1. Zr$_{3}$GeO$_{8}$ (I-42m, tetragonal), under uniaxial strain of +2% in the [110] direction, other dimensions fixed: GGA-PBE energy relative to the unstrained cell 4.514 meV/atom, uniaxial stress, positive in tension 6.675 GPa
2. Ta$_{2}$NbWC$_{4}$ (P-6m2, hexagonal), (0001) biaxial strain, ε = -3%: MACE-MPA-0 (machine-learned potential) energy relative to the unstrained cell 42.18 meV/atom, mean in-plane stress, positive in tension -21.78 GPa
3. ordered AlAs$_{0.75}$Sb$_{0.25}$ (Pmm2, orthorhombic), (100) biaxial strain, ε = -0.8%: GFN1-xTB (tight binding) energy relative to the unstrained cell 1.040 meV/atom, mean in-plane stress, positive in tension -0.930 GPa
4. PdNiGe (P4/nmm, tetragonal), (001) biaxial strain, ε = -1.5%: MACE-MPA-0 (machine-learned potential) energy relative to the unstrained cell 4.054 meV/atom, mean in-plane stress, positive in tension -3.138 GPa
5. 3C-silicon carbide, (001) in-plane biaxial strain of +1%, no out-of-plane cell relaxation: PET-MAD-S 1.6 (machine-learned potential) energy relative to the unstrained cell 3.086 meV/atom, mean in-plane stress, positive in tension 4.676 GPa
6. L10 iron platinum, (001) biaxial strain, ε = +1.5%: MEAM (force field) energy relative to the unstrained cell 3.392 meV/atom, mean in-plane stress, positive in tension 2.636 GPa
7. ordered Si$_{0.5}$Ge$_{0.5}$ (P-6m2, hexagonal), -1.6% [11-20] uniaxial strain: PET-OMat-S (machine-learned potential) energy relative to the unstrained cell 2.455 meV/atom, uniaxial stress, positive in tension -2.204 GPa
8. MgZn2O3 (Cmc21), -3% uniaxial strain along [010], other dimensions held: rigid-ion Morse (force field) energy relative to the unstrained cell 6.719 meV/atom, uniaxial stress, positive in tension -6.146 GPa
9. tetragonal rutile tin dioxide, under uniaxial strain of +2% in the [001] direction, other dimensions fixed: DFT-LDA energy relative to the unstrained cell 5.846 meV/atom, uniaxial stress, positive in tension 7.526 GPa
10. Co2PtAl (Pmmm), +1.6% biaxial strain in the (100) plane: EAM (force field) energy relative to the unstrained cell 5.088 meV/atom, mean in-plane stress, positive in tension 3.892 GPa
11. In$_{2}$GaP$_{2}$As (Imm2, orthorhombic), (001) biaxial strain, ε = +1.5%: PBE+D3 energy relative to the unstrained cell 3.207 meV/atom, mean in-plane stress, positive in tension 1.283 GPa
12. WMoS4, sheet, -0.75% uniaxial strain along a shortest lattice vector: Stillinger-Weber (force field) energy relative to the unstrained cell 0.546 meV/atom, uniaxial stress, positive in tension -0.832 N/m
13. SnSi$_{2}$ (I-4m2, tetragonal), (001) biaxial strain, ε = -0.75%: PET-OMAD-S (machine-learned potential) energy relative to the unstrained cell 0.871 meV/atom, mean in-plane stress, positive in tension -0.768 GPa
14. HfPtSi (F-43m, cubic), (110) biaxial strain, ε = -1%: MS2 energy relative to the unstrained cell 3.522 meV/atom, mean in-plane stress, positive in tension -3.067 GPa
15. PrBi$_{2}$O$_{4}$I (P4/mmm, tetragonal), -0.5% [100] uniaxial strain: SevenNet-l3i5 (machine-learned potential) energy relative to the unstrained cell 0.162 meV/atom, uniaxial stress, positive in tension -0.524 GPa
16. ordered Mg$_{0.5}$Zn$_{0.5}$O (P-4m2, tetragonal), (100) biaxial strain, ε = -1.2%: DFT-LDA energy relative to the unstrained cell 2.403 meV/atom, mean in-plane stress, positive in tension -2.691 GPa
17. ordered Ge$_{0.5}$Si$_{0.5}$O$_{2}$ (Cmmm, orthorhombic), [001], [100] shear strain component = +1.12%: GGA-PBE energy relative to the unstrained cell 0.717 meV/atom, shear stress 2.300 GPa
18. GaAlAsBi (I2$_{1}$2$_{1}$2$_{1}$, orthorhombic), (001) biaxial strain, ε = -1%: GGA-PBEsol energy relative to the unstrained cell 1.434 meV/atom, mean in-plane stress, positive in tension -0.808 GPa
19. Mg$_{2}$ZnCl$_{6}$ (C2/m, monoclinic), (001) biaxial strain, ε = +1%: PBE+D3(BJ) energy relative to the unstrained cell 0.996 meV/atom, mean in-plane stress, positive in tension 0.868 GPa
20. KBiRu2O6 (Imm2), -4.5% uniaxial strain along [001], other dimensions held: SevenNet-l3i5 (machine-learned potential) energy relative to the unstrained cell 18.49 meV/atom, uniaxial stress, positive in tension -11.37 GPa
21. FePtNi$_{2}$ (R-3m, rhombohedral), -0.5% [0001] uniaxial strain: SevenNet-l3i5 (machine-learned potential) energy relative to the unstrained cell 0.280 meV/atom, uniaxial stress, positive in tension -1.440 GPa
22. ZnSiN2 (P3m1), +0.75% biaxial strain in the (0001) plane: MACE-MPA-0 (machine-learned potential) energy relative to the unstrained cell 1.367 meV/atom, mean in-plane stress, positive in tension 2.652 GPa
23. ordered Ga$_{0.25}$Al$_{0.75}$P$_{0.25}$As$_{0.75}$ (R3m, rhombohedral), (0001) biaxial strain, ε = +2%: GFN1-xTB (tight binding) energy relative to the unstrained cell 7.036 meV/atom, mean in-plane stress, positive in tension 2.483 GPa
24. BaSrHfSnO6 (P42/mmc), -4.5% biaxial strain in the (001) plane: PET-MAD-S 1.6 (machine-learned potential) energy relative to the unstrained cell 76.52 meV/atom, mean in-plane stress, positive in tension -21.39 GPa
25. ordered Hg$_{0.25}$Zn$_{0.75}$S$_{0.5}$Se$_{0.5}$ (Cm, monoclinic), -1.5% [100] uniaxial strain: Stillinger-Weber (force field) energy relative to the unstrained cell 1.344 meV/atom, uniaxial stress, positive in tension -1.272 GPa
26. rhombohedral BaTiO3 (R3m), +2% biaxial strain in the (0001) plane, other dimensions held: rigid-ion Morse (force field) (remark: doubtful) energy relative to the unstrained cell 12.43 meV/atom, mean in-plane stress, positive in tension 7.414 GPa
27. BaTl2 (P63/mmc), +1.5% biaxial strain in the (0001) plane, other dimensions held: DFT-LDA energy relative to the unstrained cell 4.770 meV/atom, mean in-plane stress, positive in tension 1.471 GPa
28. W3MoO12 (I4mm), +1.5% biaxial strain in the (100) plane, other dimensions held: GGA-PBEsol energy relative to the unstrained cell 7.759 meV/atom, mean in-plane stress, positive in tension 6.070 GPa
29. zinc-blende mercury selenide, (111) in-plane biaxial strain of +2.4%, no out-of-plane cell relaxation: r²SCAN energy relative to the unstrained cell 11.44 meV/atom, mean in-plane stress, positive in tension 2.460 GPa
30. alumina (R-3, rhombohedral), -1% [0001] uniaxial strain: MACE-MPA-0+D3(BJ) (machine-learned potential) energy relative to the unstrained cell 0.834 meV/atom, uniaxial stress, positive in tension -2.987 GPa
31. Cu2S (Pn-3m), +1.5% biaxial strain in the (001) plane: r²SCAN energy relative to the unstrained cell 0.205 meV/atom, mean in-plane stress, positive in tension 0.119 GPa
32. ordered In$_{0.5}$Ga$_{0.5}$As$_{0.5}$Sb$_{0.5}$ (Pmm2, orthorhombic), (100) in-plane biaxial strain of +2.4%, no out-of-plane cell relaxation: GGA-PBEsol energy relative to the unstrained cell 12.53 meV/atom, mean in-plane stress, positive in tension 2.791 GPa